DFT results

When gaseous TiF (name: titanium monofluoride) is calculated with r2SCAN-D4//ωB97X-D3(BJ) (remark: the doublet is spin-contaminated, so the true gap may differ much), the doublet–quartet electronic energy gap (E_D − E_Q) is 0.49 eV. We ran optB88-vdW//rev-vdW-DF2 on the elementary step Co(CH3C(O)CHC(CH2)O)(ads) → Co(ads) + CH3C(O)CHC(CH2)O(ads) on the Co(0001) surface (remark: the same calculation in rev-vdW-DF2 missed its lab check) and found that its activation barrier relative to the adsorbed reactant is 0.62 eV. We ran RPBE//r2SCAN+rVV10 on the reaction O-H* + InMe3 → O-InMe2* + CH4 (first ligand exchange) on Si(100)-2×1 surface with one OH and one H per dimer and all OH groups aligned on one side of the row (calculated in a cell of 1.18 square nanometers) (remark: r2SCAN+rVV10 missed its lab check on barriers) and found that its energy barrier relative to the adsorbed reactants is 0.39 eV, its energy of the activated complex with the isolated reactants taken as zero is 0.58 eV, its transition-state energy relative to the adsorbed products is 1.69 eV and its overall E_a (max. rise from any state to a later state, incl. desorption) is 0.58 eV. When the Rh⁺ + OAc⁻ ion-pair channel in electron collisions with gas-phase Rh(OAc) is calculated with CCSD(T)//ωB97X-D3(BJ) (remark: not checked against measurements; an atom's spin-orbit lowering may be too small), the thermochemical reaction threshold ΔE(0 K) is 7.85 eV. We ran r2SCAN-D4//ωB97X-D3(BJ) on the appearance of Br⁺ from gaseous AlBr3(CO) under electron impact (co-products: AlBr2(CO) + 2 e⁻) (remark: not checked against measurements) and found that its thermochemical reaction threshold ΔE(0 K) is 15.90 eV. We ran r2SCAN + Boltzmann transport with a constant mean free path on 211 MAX phase Ta2AlC (relaxed using the r2SCAN functional) (remark: not checked against measurements) and found that its Δρ_⊥/ρ_0 (orbital, averaged over three axes, Bλ = 100 T·nm) is 0.79 %, its Δρ_⊥/ρ_0 (orbital, averaged over three axes, Bλ = 1000 T·nm) is 31 %, its ordinary (orbital) longitudinal magnetoresistance averaged over three axes at a field–mean-free-path product of 100 T nm is 0.44 % and its ordinary (orbital) longitudinal magnetoresistance averaged over three axes at a field–mean-free-path product of 1000 T nm is 12 %. We ran optB88-vdW//rev-vdW-DF2 on CHCHCHCHC* → CHCHCHC* + CH* on Ru(0001) (remark: not checked against measurements) and found that its reaction energy relative to isolated adsorbed species, without coadsorbate interactions is -0.11 eV. When P_O in C-type Sc2O3 is calculated with r2SCAN with HSE06 band edges (remark: this method missed its lab check on levels), the ZPL energy for hole capture by the -1 charge state is 3.32 eV, the lattice reorganization energy λ (h⁺ capture, initial q = -1) is 0.94 eV, the mean phonon energy ħω for hole capture at q = -1 is 65 meV, the lower-bound Huang-Rhys factor for capture of a hole by the defect with charge -1 is 14.5, the crossing-point barrier for nonradiative multiphonon hole capture by the center in charge state -1 is 1.50 eV and the emission linewidth at 300 K for hole capture by the -1 charge state is 0.63 eV. We ran HSE06 (relaxed in HSE06) on a +2 charged peroxide defect (self-trapped holes) in amorphous indium gallium zinc oxide (In:Ga:Zn = 2:1:3) (average over sites at the VBM) (remark: a learned potential made the glass; not checked against measurements, and a related check on crystals missed) and found that its effective U parameter (correlation energy) is -0.59 eV. When an In atom (bonded to 6 O; 2.71 Å from the defect) at interstitial H (charge +1; as a hydroxyl; nearest metals Zn at 2.3 Å, Zn at 2.5 Å, In at 2.5 Å, In at 2.7 Å and In at 2.9 Å) in amorphous In-Ga-Zn oxide (In:Ga:Zn = 5:1:6) is calculated with HSE06 on r2SCAN geometries (remark: such values missed their lab check, which had only other elements; a learned potential made the glass), the ¹¹⁵In NQCC (C_Q) is 167 MHz. When the fcc Al(111) / L12 Al3Sc(111) junction (listed from the bottom up, matched at 4:1 surface cells, strained by up to 1.2%, close-packed rows parallel) is calculated with LAK + Landauer transport (remark: the same calculation in r2SCAN missed its lab check on sharp joins of pure metals; an idealized interface), the Sharvin-corrected specific resistance is 0.843 fΩ m², the mean electron reflection probability for incidence from the lower Al is 65.1 %, the R̄ (incident from the upper Al3Sc) is 13.5 % and the Landauer conductance per unit area is 0.4661 ×10¹⁵ S/m². We ran r2SCAN+rVV10 on TiCl4 adsorbed on a full inhibitor layer of acetic acid (bound by AcOH → C2H3O2* + ½ H2; 5.6 per nm²), less one molecule per cell, on pristine (100) surface of TiN (cell footprint 1.78 nm²) (remark: not checked against measurements) and found that its molecular adsorption energy (negative if bound) is -1.93 eV. When W on Ga's site near the interface of amorphous HfO2 on amorphous InGa3Zn2O8 (5.8 Å into the amorphous InGa3Zn2O8 from interface 1) is calculated with TASK (remark: one site in one model; the glass itself may hold the carrier; includes a wider rearrangement of the stack; the same calculation in HSE06 missed its lab check), the Fermi level above the amorphous InGa3Zn2O8 VBM at which charge states +3 and +2 have equal formation energy is 2.36 eV. When a vacuum-separated ZrO2 (001) slab containing 6 cation planes and constructed from the non-centrosymmetric orthorhombic structure (space group Pca2_1) (polar c axis, 2 HCl adsorbed on each surface per 27 Å² cell, surfaces labeled by the as-cut polarization) is calculated with r2SCAN+rVV10 (remark: not checked against measurements; the film left that phase as it relaxed, and what it became depends on the search; sensitive to the arrangement of H), the difference in vacuum energy level, positively poled face minus negatively poled face is -0.01 eV. We ran PBE0-D3(BJ)/SMD//B3LYP-D4 with no outer waters on the aqueous equilibrium [SiO2(C2H3O2)(OH)]²⁻ + C2H4O2 + H2O ⇌ [Si(C2H3O2)2(OH)4]²⁻ (ligand, in any protonation state: acetate) (remark: not checked against measurements, and ωB97M-V/SMD's mean absolute error on binding constants is 8.1 log units) and found that its decimal logarithm of the equilibrium constant K at 25 °C is 3.3. We ran transition-state theory on HSE06-D3(BJ)//r2SCAN+rVV10 on RuO4 adsorbed on a full inhibitor layer of HCOOH (bound by HCOOH + OH* → CHO2* + H2O; 4.1 per nm²), less one molecule per cell, on amorphous SiO2 surface bearing 4.1 OH groups per nm² (cell footprint 1.45 nm²) (remark: not checked against measurements; one patch of a glass that a learned potential made; the slab has a lower form; with estimated vibrations) and found that its molecular desorption activation energy from the local Arrhenius slope at 250 °C is 0.59 eV, its common logarithm of k_des in s⁻¹ for the molecularly adsorbed species leaving intact at 150 °C is 8.3, its common logarithm of k_des in s⁻¹ for the molecularly adsorbed species leaving intact at 250 °C is 9.7 and its common logarithm of k_des in s⁻¹ for the molecularly adsorbed species leaving intact at 350 °C is 10.6. When Li_i in α-TeO2 (P4_12_12) is calculated with r²SCAN, the Li–O nearest-neighbour bond length for charge +1 is 1.85 angstrom. When B_i in diamond (C) (charge +1, Cs but nearly C2v symmetry, local vibrational mode: the highest of 2, mainly a stretch of C-B) is calculated with RPBE at r2SCAN's lattice (remark: the structure may be metastable in r2SCAN), the harmonic vibrational frequency is 1797 1/cm. When the V_Ta–H complex in TaC (Fm-3m) (H coordinated by 1 C) is calculated with r²SCAN (remark: not checked against measurements), the binding energy E_b between the vacancy and the H interstitial (zero-point vibrations omitted, positive if binding is favourable) is 1.82 eV and the E_b of interstitial H to the vacancy (with ZPE, E_b > 0 for attraction) is 1.86 eV. When gaseous AlMe2(iBu) (name: isobutyldimethylaluminium) is calculated with ωB97M-V//ωB97X-D3(BJ) (remark: not checked against measurements; the ion is at best metastable), the adiabatic EA is -0.14 eV and the vertical electron detachment energy of the anion is 0.57 eV. We ran harmonic transition-state theory on r2SCAN+rVV10//rev-vdW-DF2 on the surface reaction TaI2* + H* → TaI* + HI* on the Si-terminated TaSi2(10-12) surface (remark: the same calculation in rev-vdW-DF2 missed its lab check on barriers; the surface itself rearranges) and found that its log10 of the forward rate constant in s⁻¹ at 200 °C, per site at unit coverages is -4.6, its log10 of the forward rate constant in s⁻¹ at 300 °C, per site at unit coverages is -1.5 and its log10 of the forward rate constant in s⁻¹ at 400 °C, per site at unit coverages is 0.7. When MoO(OH)Br2* → MoOBr2* + OH* on Mo(111) is calculated with harmonic transition-state theory on optB88-vdW//rev-vdW-DF2 (remark: the same calculation in rev-vdW-DF2 missed its lab check on barriers), the log10 of the forward rate coefficient in s⁻¹ at 200 °C is 10.2, the log10 of the forward rate coefficient in s⁻¹ at 300 °C is 10.7, the log10 of the forward rate coefficient in s⁻¹ at 400 °C is 11.0 and the log10 k_b (s⁻¹ per site, unit coverages) at 300 °C is 7.4. When the dissociation of C3H6O3 into H⁺ and C3H5O3⁻ in aqueous solution (ligand, in any protonation state: L-lactate) is calculated with ωB97M-V/SMD//B3LYP-D4 with 12 explicit outer waters (remark: the method's mean absolute error on like measurements is 1.1 log units), the pKa (25 °C) is 2.3 and the ΔG°_rxn(25 °C) is 13.3 kJ/mol. When the aqueous conversion of [WO(C4H4O6)(OH)2(H2O)] (distorted octahedral, singlet, ligand bound by 1 alcohol O and 1 carboxyl O, protonated at alcohol O and carboxyl O) to [WO(C4H4O6)(OH)2] (octahedral, singlet, ligand bound by 1 alcohol O, 1 alcohol OH and 1 carboxyl O, protonated at carboxyl O and coordinated alcohol O) (balanced by liquid water; ligand, in any protonation state: L-tartrate) is calculated with PBE0-D3(BJ)/SMD//B3LYP-D4 with no outer waters (remark: not checked against measurements), the standard Gibbs energy change (ΔG°, 25 °C) is 7.9 kJ/mol.